- gas-phase EI fragmentation pathway SiHF + e⁻ → SiF + H⁺ + 2e⁻: CCSD(T)//ωB97X-D3(BJ) (remark: not checked against measurements) reaction threshold energy from thermochemistry at 0 K 16.76 eV
- amorphous Ga2O3, Ga atom (bonded to 4 O at 1.82 to 1.88 Å) (the highest in coupling of 3 such), non-defective cell, melt-quench realization 4: r2SCAN meta-GGA (remark: such values missed their lab check; a learned potential made the glass) ⁷¹Ga quadrupolar coupling constant C_Q 14.0 MHz, quadrupolar asymmetry parameter ηQ 0.49
- Sr2PbGe2 (Cmmm), r2SCAN structure, axes a < c < b: LAK Sharvin conductance per unit area through the (001) plane 0.306 ×10¹⁵ S/m², Sharvin conductance per unit area through the (100) plane 0.311 ×10¹⁵ S/m², Sharvin conductance per unit area through the (010) plane 0.230 ×10¹⁵ S/m², Sharvin conductance per unit area through the (110) plane 0.318 ×10¹⁵ S/m², Sharvin conductance per unit area through the (101) plane 0.358 ×10¹⁵ S/m², Sharvin conductance per unit area through the (011) plane 0.315 ×10¹⁵ S/m²
- the gas-phase dissociative electron attachment e⁻ + CH2FCH2 → CH2F⁻ + CH2, parent molecule: 2-fluoroethyl radical: B2GP-PLYP-D3(BJ)//ωB97X-D3(BJ) (remark: not checked against measurements) reaction threshold energy from thermochemistry at 0 K 4.13 eV
- isolated neutral O–Co atom pair, lowest electronic state found, relative to the separated-atom limit: scalar-relativistic Hartree-Fock (remark: not checked against measurements) pair interaction energy at an interatomic distance of 0.9 Å 42.39 eV, pair interaction energy at an interatomic distance of 1 Å 25.85 eV, pair interaction energy at an interatomic distance of 1.1 Å 15.49 eV, pair interaction energy at an interatomic distance of 1.2 Å 9.207 eV, pair interaction energy at an interatomic distance of 1.3 Å 4.932 eV, pair interaction energy at an interatomic distance of 1.4 Å 2.521 eV
- ZrO2(-111) (monoclinic, fluorinated surface, 18.0 F/nm²), reaction ZrH2* + 2 F* → Zr vacancy + ZrH2F2(g) at a top Zr atom (originally bonded to already come out onto the surface, 6.4 Å from its site, and has 6 F), after surface restructuring, in a cell of 1.33 nm²: RPBE//r²SCAN+rVV10 (remark: not checked against measurements; includes a rearrangement of the surface; the surface has many rebuilt forms, and lower ones may exist; the surface is metastable, as it has a lower form) desorption energy (E_des) of the etch product 0.36 eV
- Ru(10-15) bearing an EtCp adlayer, 1.35 nm² of surface per periodic cell: r²SCAN+rVV10//rev-vdW-DF2 (remark: not checked against measurements) ΔEf per adsorbate at 0.7 nm^-2 vs. CH4(g) and H2(g), mean 4.85 eV, ΔEf per adsorbate at 1.5 nm^-2 vs. CH4(g) and H2(g), mean 4.99 eV, ΔEf per adsorbate at 2.2 nm^-2 vs. CH4(g) and H2(g), mean 5.08 eV, ΔEf per adsorbate at 3.0 nm^-2 vs. CH4(g) and H2(g), mean 5.32 eV
- the gas-phase reaction GeMe3(NCO) → GeMe3 + NCO: ωB97M(2)//PBE0-D3(BJ) (remark: not checked against measurements) bond dissociation enthalpy at 298 K 449.3 kJ/mol
- wurtzite GaN (P6_3mc, hexagonal), H–Fe defect pair (H_i–Fe_Ga), charge 0, Cs symmetry, local vibrational mode: the 3rd highest of 4, a bend or wag of H across its bond to N: r2SCAN meta-GGA mode kinetic energy fraction on the defect H 0.84, squared amplitude of the normalised mass-weighted eigenvector on one N atom at a distance of 1.03 Å from the defect H 0.13, angle of the mode eigenvector to the crystallographic c axis at the defect's hydrogen atom 88 deg
- the gas-phase dissociative ionization e⁻ + MoO2(OH)2 → MoO2(OH)⁺ + OH + 2 e⁻: CCSD(T)//ωB97X-D3(BJ) (remark: not checked against measurements; some of this molecule's thresholds have a large triples correction) reaction threshold energy from thermochemistry at 0 K 13.53 eV
- zincblende AsGa (F-43m, cubic), C substituting for Ga (CGa), electrically neutral, paramagnetic with 1 unpaired e⁻: HSE06 hybrid DFT (remark: from a small supercell, whose images affect the defect strongly) on-site IFC of C (softest axis) 8.5 eV/Å², intermediate principal on-site spring constant k_mid of carbon 8.5 eV/Å², largest eigenvalue of the on-site force-constant matrix of C 10.2 eV/Å²
- ScAl (Pm-3m), F migration by the interstitial mechanism: r2SCAN meta-GGA (remark: not checked against measurements) migration barrier for 3D diffusion without ZPE correction 1.06 eV, migration energy for three-dimensional diffusion including zero-point energy 1.07 eV
- low-density amorphous InGaZnO4 (4.75 g/cm³), In atom (neighbours O at 2.07, 2.08, 2.12, 2.17 and 2.22 Å; nearest metal Ga at 2.84 Å; 5.06 Å from the defect) at an O vacancy (charge +1; the missing O was bonded to 1 In and 2 Ga; nearest metals In at 1.7 Å, Ga at 1.8 Å, Ga at 2.3 Å, Ga at 3.2 Å and Ga at 3.6 Å): r2SCAN meta-GGA (remark: not checked against measurements; a learned potential made the glass; this method's Ga and In couplings were 30 to 70% too small in two measured radicals; the isotropic part lacks core polarization; this form is never the stable one in HSE06) A_iso(¹¹⁵In) 298 MHz, smallest-magnitude principal value of the ¹¹⁵In hyperfine tensor 291 MHz, A_mid(¹¹⁵In) (hyperfine principal value of intermediate magnitude) 291 MHz, A_max(¹¹⁵In) (hyperfine principal value of largest magnitude) 310 MHz
- (0001)-oriented 4H-SiC whose topmost Si atoms each carry one OH, reaction O-H* + MoCl5 → O-MoCl4* + HCl, cell footprint 0.98 nm²: HSE06-D3(BJ)//r²SCAN+rVV10 with a CCSD(T) cluster correction (remark: r2SCAN+rVV10 missed its lab check on barriers; a higher saddle may lie on the way; on the hexagonally stacked one of this polytype's two terraces) ETS − E(separated reactants) 0.17 eV
- aqueous reaction H3PO4 + In(OH)2(OIn(OH)2(H2O))(H2O) → P(O)(OH)2(OIn(OH)2(H2O)) + In(OH)3(H2O), 1 mol dm⁻³ in pure water, undissociated forms, no explicit solvent: ωB97M-V/C-PCM//B3LYP-D4 (remark: checked against only a few measurements) free energy of reaction ΔGr (T = 25 °C) 2.3 kJ/mol
- gaseous Mo(O)EtCl, name: chloro(ethyl)oxomolybdenum: binary-encounter-Bethe (BEB) theory on Hartree-Fock orbitals with an ωB97M-V threshold (remark: not checked against measurements; Hartree-Fock's electronic state may differ from DFT's; a ground state's spin is unsure) total electron ionization cross section at 50 eV 13.4 Å², total electron ionization cross section at 70 eV 14.3 Å², total electron ionization cross section at 100 eV 14.1 Å², total electron ionization cross section at 200 eV 11.3 Å², total electron ionization cross section at 500 eV 6.73 Å², total electron ionization cross section at 1000 eV 4.10 Å²
- ScSi (Cmcm), 0.2 at.% excess Sc: RPBE + dilute-defect thermodynamics (remark: the same calculation in r2SCAN missed its lab check on diffusion in compounds) effective diffusion activation energy along [100] at 300 °C, Sc vacancy mechanism, sum of formation and migration energies 5.60 eV, Ea = E_f + Em for diffusion along [100] mediated by Sc antisite-vacancy pairs at 300 °C, effective value 3.02 eV, effective diffusion activation energy Ea at 300 °C, Sc self-interstitial mechanism, a direction, sum of formation and migration energies 4.72 eV, effective diffusion activation energy Ea at 300 °C, Si self-interstitial mechanism, a direction, sum of formation and migration energies 6.03 eV
- amorphous TiO2 with 4.1 OH per nm², reaction O-[C6H11]* + HfCl4 → O-HfCl3* + [C6H11]Cl at a full inhibitor layer of 3-hexyne (bound by hexyne + H* → C6H11*; 2.7 per nm²), 1.46 nm² cell: HSE06-D3(BJ)//r²SCAN+rVV10 (remark: not checked against measurements; an unconfirmed saddle; one patch of a glass that a learned potential made) ETS − E(separated reactants) 0.04 eV, Ea from the adsorbed state 2.16 eV
- amorphous In-Ga-Zn oxide (In:Ga:Zn = 2:1:1), In atom (bonded to 6 O; 3.89 Å from the defect) at an O vacancy (charge +2; the missing O was bonded to 1 In, 1 Ga and 2 Zn; nearest metals Zn at 1.9 Å, In at 2.4 Å, Zn at 2.8 Å, Ga at 2.8 Å and Ga at 3.6 Å): r2SCAN meta-GGA (remark: such values missed their lab check, which had only other elements; a learned potential made the glass; includes a lasting rearrangement of the glass) ¹¹⁵In nuclear quadrupole coupling constant (C_Q) -191 MHz, quadrupolar asymmetry parameter ηQ 0.87
- aqueous cleavage of the Si-Si bond of SiH3-SiH3 (a cluster model of silicon) by HO2⁻ (keeping its O-O bond), associative pathway, 3 additional explicit waters, etchant concentration 1 mol/L: ωB97M-V/SMD//B3LYP-D4 (remark: this method missed its lab check) Δ‡G at 25 °C (greatest increase from the reactants or any preceding local minimum) 59.1 kJ/mol, per-bond log10 TST rate (rate in s⁻¹) for 1 M etchant at T = 25 °C 2.4, log k2 (Eyring, per bond, k2 in M⁻¹ s⁻¹, 25 °C, infinite dilution) 2.4
- H2O adsorbed on low-cristobalite SiO2(101) with a surface Si–CH3 density of 4.9 nm⁻², coverage 0.61 × 10¹⁴ cm⁻², molecular state: RPA@PBEsol//r²SCAN+rVV10 (remark: not checked against measurements) E_ads (negative for stable adsorption) -0.24 eV
- bare Mo(110), reaction [C5H14NSi]* + GaMe3 → Me* + [C5H14NSi]GaMe2* (GaMe3 = trimethylgallium) at a full inhibitor layer of (dimethylamino)trimethylsilane (bound by SiMe3(NMe2) → SiC5H14N* + ½ H2; 2.0 per nm²), 1.54 nm² cell, gas at 10 Pa: transition-state theory on r²SCAN+rVV10 (remark: not checked against measurements; from a constrained structure, not a true saddle; with estimated vibrations) log10 of the prefactor of the reaction from the adsorbed state in s⁻¹ at 250 °C 10.9, log10[k(250 °C)/s⁻¹] for the adsorbed precursor state reacting 4.0
- amorphous In-Ga-Zn oxide (In:Ga:Zn = 3:1:1), O atom (bonded to 2 In, 1 Ga and 1 Zn at 1.94 to 2.23 Å), defect-free, quenched sample 3: LAK on r²SCAN geometries (remark: such values missed their lab check; a learned potential made the glass) ¹⁷O quadrupole coupling constant (C_Q) 1.54 MHz
- H2Se on Si(111) terminated by one H atom per surface Si atom, coverage 0.87 × 10¹⁴ cm⁻², molecular state: RPBE-D3//r²SCAN+rVV10 (remark: not checked against measurements) E_ads (negative for stable adsorption) -0.15 eV